DFT results

Formula  Space group  System  Functional  Remark  Frequency of the lowest phonon-scattering resonance, sharp or broad, determined from scattering phase shifts [THz]
BN  F-43m  W on B's site, neutral, 1 unpaired electron  HSE06 (partly with r²SCAN force constants) + T-matrix  not checked against measurements; leaves out scattering by the defect's spin or reorientation; from a small supercell, whose images affect the defect strongly; the force constants are rough  2.5
zinc-blende silicon carbide  -  interstitial B, net charge +3 e  HSE06 (partly with r²SCAN force constants) + T-matrix  not checked against measurements; the defect's scattering is probably a little low; a charged defect's resonance can depend on the cell's size  12
wurtzite zinc oxide  P63mc  substitutional Mo on the Zn site, net charge +4 e  PBEsol (partly with r²SCAN force constants) + T-matrix  not checked against measurements; the defect's scattering is probably a little low; a charged defect's resonance can depend on the cell's size; the change in the bonds probably reaches beyond the atoms calculated; rough, as a distortion around the defect is nearly unstable  1.6
cubic indium phosphide  F-43m  substitutional Al on the In site, charge-neutral  HSE06 (partly with r²SCAN force constants) + T-matrix  not checked against measurements  3.2
MgO (magnesium oxide)  Fm-3m  substitutional F on the O site, net charge +1 e  PBEsol (partly with r²SCAN force constants) + T-matrix  not checked against measurements; the defect's scattering is probably a little low; a charged defect's resonance can depend on the cell's size  7.5
diamond (carbon)  -  substitutional Se, net charge +2 e  HSE06 (partly with r²SCAN force constants) + T-matrix  not checked against measurements; from a small supercell, whose images affect the defect strongly  9.2